Zn₂ScAl₃O₈ (space group R3̄m) was studied in WC, where its average volume per atom equals 10.1 Å^3/atom.
Within SevenNet-l3i5+D3(BJ) (machine-learned potential), ordered Sc₀.₈In₀.₂N (space group R3̄m) is found to have an average volume per atom of 11.5 Å^3/atom.
Zr₂W₃Ti₃Si₈ (space group Pmm2) (+1% uniaxial strain along [001]) was studied in GGA-PBE, where its average volume per atom equals 15.9 Å^3/atom.
Co₃Zn₂O₈ (space group P6₃mc) (+1% biaxial strain in the (0001) plane) was studied in GGA-PBEsol, where its average volume per atom equals 9.8 Å^3/atom.